First-principles data

* TiSi5C6 (space group P3m1): HSE06 calculated energy gap 1.7 eV